DFT results

Calculations on the (110) surface of GaAsO4 (space group C2221) (10.0 Å film) with PBEsol yield an E_surf of 0.64 J/m².
Calculations on a tetragonal Pt1 Sn4(100) slab (space group #125) (slab thickness = 9.7 Å) with BEEF-vdW yield a DOS near EF (about ±0.2 eV) of 0.410 states/eV per atom.
Calculations on I substituting for Te in Rb2NaLiTe2 (space group P-4m2) (1 in 8) with HSE06 yield a theoretical largest eigenvalue gap in the neighborhood of the Fermi level of 2.567 eV and a theoretical E_gap (HOMO-LUMO) of 0.000 eV.
With HSE06, we obtain for a monoclinic Ag2 Al1(010) slab (space group #11) (slab thickness = 6.0 Å) a theoretical VBM–CBM gap of 0.00 eV.
Calculations on As substituting for Mo in A15 Mo3Al (space group Pm-3n) (1 in 24) with r2SCAN yield a DOS near EF (about ±0.4 eV) of 0.491 states/eV per atom.
With rev-vdW-DF2, we obtain for trigonal Br6 In1 Sn1 V1 (space group #149) a maximum atom-resolved spin moment of 2.091 Bohr magnetons.
With r2SCAN, we obtain for a W-on-Ta substitution in L12 TaCo3 (1 in every 8 substituted) a ΔE_sub of 0.74 eV.
Calculations on the (010) surface of SiSn (space group Pnnm) (12.7 Å film, hydrogen-capped) with mBEEF yield a CBM depth below vacuum of 3.67 eV.
Calculations on a tetragonal Ag1 Hf1 Mg1 Zr1(110) slab (space group #99) (slab thickness = 11.1 Å) with PBEsol yield a work function Φ of 3.85 eV.
Calculations on substitutional Li in hcp silver (space group #194) (4.17% Li-doped) with r2SCAN yield an a of 2.896 angstrom, a c lattice constant of 4.734 angstrom, an average distance from the dopant site to its 12 nearest neighbors of 2.880 angstrom and a volume change per atom of -0.833 %.
Calculations on an As-on-Te substitution (next to 2 Cd and 2 Hg) in triclinic ordered Cd0.625Hg0.375Se0.75Te0.25 (space group #1) (1 in every 4 substituted) with r2SCAN yield a theoretical E_gap (HOMO-LUMO) of 0.000 eV.
With PET-OMat-S (machine-learned potential), we obtain for a Ga-on-B substitution in tetragonal B2 Nb3 (space group #127) (1 in every 12 substituted) a ΔE_sub of 1.81 eV.
With MACE-MPA-0 (machine-learned potential), we obtain for the neutral Cs vacancy in rhombohedral Cs1 Rh1 Se2 (space group #160) (relative to the pure elements, supercell of 28 atoms) an E_f of 0.64 eV.
Calculations on a tetragonal Co1 Mn4 Ti5(110) slab (space group #123) (slab thickness = 8.3 Å) with PBEsol yield an E_surf of 2.70 J/m².
With r2SCAN, we obtain for a neutral Zn interstitial in Hg2Zn3S4Se (space group I-4m2) (30-atom cell, from the pure elements) an E_f of 1.70 eV.
Calculations on a Pb-on-Ta substitution in L12 TaRh3 (1 in every 8 substituted) with PBEsol yield a DOS near EF (about ±0.4 eV) of 0.658 states/eV per atom.